Calculated properties

Formula; Space group; Functional; Result
ScAuSn; P63mc; HSE; calculated band gap with spin-orbit coupling 0.00 eV
orthorhombic NbRh3Zn2; Cmmm; r²SCAN; "elastic constant (C44) 96.9 GPa; elastic constant (C55) 93.2 GPa; elastic constant (C66) 42.7 GPa"